CaLaO$_4$F (space group #63) by r2SCAN => ΔH$_f$ -2.60 eV per atom
AlZrMgB$_6$ (space group #55) by r2SCAN => volume 9.4 Å³/atom
Ga$_4$ZnTaHfGe (space group #25), (101) face by r2SCAN => surface energy σ 1.52 J m⁻²
AlGaHgSiAs$_4$ (space group #82) by r2SCAN => bulk modulus B$_0$ 71 GPa
TaAlZn$_2$N$_4$ (space group #33) by Boltzmann equation in r2SCAN => coherence fraction κ$_C$/(κ$_P$ + κ$_C$) at 300 K from r2SCAN BTE calculations 0.63 %, lattice thermal conductivity anisotropy ratio κ$_{max}$/κ$_{min}$ at 300 K (BTE, r2SCAN) 1.19, κ$_{lat}$ along the lowest-conductivity axis (T = 300 K, BTE, r²SCAN) 33.95 W m-1 K-1, average phonon broadening relative to mode frequency at 300 K from the BTE with the r2SCAN functional 0.93 %, lattice thermal conductivity (κ$_{xx}$ + κ$_{yy}$ + κ$_{zz}$)/3 at 300 K in r2SCAN 37.5 W m-1 K-1
AlLiSi$_7$As$_2$ (space group #186), temperature: 300 by HSE06 => relative contribution of four-phonon processes to the scattering of heat-carrying modes at 300 K, from the Boltzmann transport equation with HSE06 8.8 %, thermal-conductivity-weighted median phonon mean free path at 300 K from HSE06 BTE calculations 89.7 nm
Al$_4$CdAs$_4$S (space group #160) by r2SCAN => r2SCAN phonon thermal conductivity in the a direction at 300 K from Boltzmann transport theory 25.34 W m-1 K-1, lattice thermal cond. κ$_{latt}$ ∥ b (T = 300 K, r2SCAN, Boltzmann eq.) 25.34 W m-1 K-1, c-axis lattice thermal conductivity at 300 K from the Boltzmann transport equation with r2SCAN 8.47 W m-1 K-1, cutoff MFP giving half of the total lattice thermal conductivity at 300 K by the BTE with the r2SCAN meta-GGA 91.3 nm, isotopically pure average lattice thermal conductivity at 300 K (r2SCAN, BTE) 19.95 W m-1 K-1, Γ$_{4ph}$/Γ$_{total}$ of heat-carrying phonons at 300 K (r2SCAN, BTE) 15.0 %
fluorite-type ytterbium(II) fluoride by r2SCAN => volume 14.2 Å³/atom
CuLaCsTe$_3$ (space group #63) by r2SCAN => minimum principal-axis plasma energy ħω_p,min 0.81 eV, ratio of the second-largest to the largest principal plasma energy 0.61, solar absorption efficiency of a flat surface 75 %, quasi-static Q$_{LSPR}$ (−ε$_1$/ε$_2$) at 1550 nm 1.38, reflectance R at λ = 1550 nm 61 %, polarization-dependent reflectance difference (1550 nm) 63 points
half-Heusler titanium cobalt antimonide by AMSET without the carriers' screening of phonons (r2SCAN's bands fitted to HSE06's, with spin-orbit coupling) => POP share of the total hole scattering rate at 300 K (pure crystal) 74 %, AMSET peak σS² along the most favorable axis divided by σS² along the least favorable axis at equal p-type doping and 300 K 1.0, doping-optimised p-type AMSET power factor along the most favourable axis at 300 K 32.7 μW/(cm K²), σ (p = 10¹⁹ cm⁻³, 300 K, AMSET) 51 S/cm, hole mobility at p = 10¹⁹ cm⁻³ and 300 K (AMSET) 32 cm²/(V s)
TiBaSi$_2$O$_7$ (space group #100) by r2SCAN => modulus of rigidity 63 GPa, elastic modulus 161 GPa
Mg$_9$Sc$_4$N$_3$ (space group #166) by phonons alone in r2SCAN, at 300 K => r2SCAN electron mean free path at 300 K 14.6 nm
Nb$_6$HfBaK$_3$Rb$_3$O$_{21}$ (space group #1) by r2SCAN => hydrostatic piezoelectric charge coefficient 24.8 pC/N, maximum shear piezoelectric coefficient 269.5 pC/N, highest piezoelectric coupling k² for thickness-shear vibration 77.9 %
Ga$_3$Li$_3$Ge (space group #115) by G0W0 from r2SCAN => hot-electron lifetime at 2 eV (G0W0) 12.5 fs, electron inelastic mean free path λ at 2 eV in the G0W0 approximation 9.3 nm, electron inelastic mean free path λ at 5 eV in the G0W0 approximation 2.5 nm, G0W0 hole lifetime at 2 eV 19.0 fs, hole λ$_{inel}$ (2 eV, G₀W₀) 13.6 nm
Ga$_2$AgLiS$_4$ (space group #82) by r2SCAN+rVV10 => bulk modulus B$_0$ 59 GPa
ZrHfCl$_8$ (space group #5), gap: HSE06, wavelength: 589, thickness: 500 by r2SCAN+rVV10 with independent particles and HSE06's gap, at long wavelengths => static refractive index in the independent-particle approximation 1.96, Δn(ω→0) in the IPA 0.054
CdHf$_2$C (space group #194) by r2SCAN => ΔH$_f$ -0.64 eV per atom
Zn$_3$HgSb$_8$ (space group #4), (001) face by r2SCAN => surface energy σ 0.25 J m⁻²
Ni$_6$La$_6$P$_{17}$ (space group #217) by r2SCAN => volume 18.3 Å³/atom
Ge4Te3Se (space group R-3m) by r2SCAN+rVV10 => largest principal value of the r2SCAN BTE lattice thermal conductivity tensor at 300 K 4.58 W m-1 K-1
NbScB$_4$ (space group #191) by r2SCAN => net magnetization 0.00 Bohr magnetons per atom
ScY$_2$C$_2$ (space group #164), spin-orbit: if heavy by phonons alone in r2SCAN, at 300 K => electron-phonon resistivity ρ$_e$-ph at T = 300 K 32.98 μΩ cm, electron λ$_{mfp}$ (300 K, r2SCAN, any SOC correction applied) 11.6 nm
Re3OsN (space group P63mc) by PBEsol => modulus of rigidity 237 GPa, elastic modulus 598 GPa
Mn$_4$B$_6$O$_{13}$ (space group #217), (110) face by r2SCAN+U => surface energy σ 1.21 J m⁻²
K$_4$O$_2$Br$_2$ (space group #139), element: O, hole: whole by r2SCAN, with a whole hole => first-inflection energy of the oxygen K absorption edge with a full 1s core hole 531.3 eV, O K-edge first-peak energy with a full core hole 531.7 eV, absorption cross-section at the first O K-edge peak with a full core hole 4.160 Mb, position of the most intense feature in the oxygen K-edge spectrum calculated with a full 1s hole 531.7 eV
Zr$_4$N$_5$ (space group #87) by r2SCAN => volume 13.1 Å³/atom
Sn$_3$GeTe$_4$ (space group #160) by HSE06 => calculated minimum vertical gap between the valence and conduction bands 0.66 eV
β-gallium(III) selenide by AMSET without the carriers' screening of phonons (r2SCAN's bands fitted to HSE06's, with spin-orbit coupling) => μ$_h$ (AMSET, 900 K) 3 cm²/(V s), p-type Seebeck coefficient S (10¹⁹ cm⁻³, 900 K, AMSET) 470 μV/K, hole drift mobility along the second-best axis at T = 900 K from AMSET 2 cm²/(V s), inverse hole lifetime due to polar phonons in the impurity-free crystal at 900 K 375.1 per ps, POP share of the total hole scattering rate at 900 K (pure crystal) 90 %, AMSET peak σS² along the most favorable axis divided by σS² along the least favorable axis at equal p-type doping and 900 K 6.4
MgFeScO4 (space group R3m), gap: HSE06, wavelength: 193, thickness: 500 by r2SCAN+U with independent particles and HSE06's gap => absorption coefficient at 193 nm 39.29 per μm, photovoltaic efficiency limit for an absorber thickness of 500 nm 3.6 %, ion-clamped dielectric constant within the independent-particle approximation (IPA) 3.95, Abbe coefficient 18.2
Bi$_2$S$_3$ (bismuth sulfide) (space group #186) by HSE06 => calculated minimum vertical gap between the valence and conduction bands 1.30 eV; vs measured: Bi2S3 (Pnma): smallest direct gap = 1.7 eV (electrodeposited film)
HfCrAsO$_6$ (space group #163) by r2SCAN+U => net magnetization 0.00 Bohr magnetons per atom
Cd$_4$MgS$_5$ (space group #82) by Boltzmann equation in r2SCAN+rVV10 => coherence fraction κ$_C$/(κ$_P$ + κ$_C$) at 300 K from r2SCAN BTE calculations 1.43 %, lattice thermal conductivity anisotropy ratio κ$_{max}$/κ$_{min}$ at 300 K (BTE, r2SCAN) 1.26, κ$_{lat}$ along the lowest-conductivity axis (T = 300 K, BTE, r²SCAN) 5.81 W m-1 K-1, mean relative phonon linewidth at 300 K (dispersion-corrected r2SCAN) 1.2 %, κ$_l$,avg (300 K, phonon BTE, r2SCAN) 6.81 W m-1 K-1